{"compound": "orthorhombic GaInSc2N4", "space_group": "Amm2", "system": "uniaxially strained by -3.6% along [100], zero transverse strain", "method": "PBE0", "theoretical band gap [eV]": 3.2}
{"compound": "tetragonal Al6CuIr", "space_group": "P4/mmm", "method": "HISS+SOC", "theoretical band gap [eV]": 0.0}
{"compound": "trigonal Ge3SeTe2", "space_group": "P3m1", "method": "DFT-PBEsol", "theoretical band gap [eV]": 0.4}
{"compound": "trigonal HfSSe", "space_group": "P3m1", "method": "HISS", "theoretical band gap [eV]": 1.0}